Simulation summary

Task: estimate the r2SCAN result for Pt with Pb in solid solution (750 K).
Answer: GB segregation energy at the energetically preferred site -1.03 eV and volume change per dissolved impurity atom 6.91 Å^3

Task: estimate the r2SCAN result for Al with Ru in solid solution (400 K).
Answer: GB segregation energy at the energetically preferred site -0.571 eV and volume change per dissolved impurity atom -7.59 Å^3

Task: estimate the r2SCAN result for Pt with Zr in solid solution (550 K).
Answer: GB segregation energy at the energetically preferred site -0.367 eV and volume change per dissolved impurity atom 4.29 Å^3